Simulation summary

Q: What does DFT-r2SCAN give for NiPt5As (space group P4/mmm)?
A: The net magnetic moment is 0.00 μB/atom.

Q: What does DFT-r2SCAN give for BaCu4Se4 (space group I4/m)?
A: The volume is 21.7 Å³/atom.

Task: estimate the DFT-HSE06 result for Na2SrCeS4 (space group P2/m).
Answer: computed band gap 2.06 eV

Q: What does DFT-r2SCAN give for La2IrCuGe4 (space group Amm2)?
A: The electrons per atom (filled shells, La 5d) is 2.2, the band centre from the Fermi level (filled shells, La 5d) is -2.57 eV, the electrons per atom (filled shells, La 4f) is 0.2, the band centre from the Fermi level (filled shells, La 4f) is -1.74 eV, the electrons per atom (filled shells, Ir 5d) is 8.0 and the band centre from the Fermi level (filled shells, Ir 5d) is -2.98 eV.